Simulation summary

Formula; Case; Method; Shortest O_ads–W_surf bond distance [Å]; Shortest C_ads–W_surf bond distance [Å]; Largest adsorption-induced change in C-O bond length [Å]
EtCOOH adsorbed on bare W(110); non-dissociative adsorption, θ = 0.88 nm⁻²; r2SCAN+rVV10; 2.11; 2.20; 0.246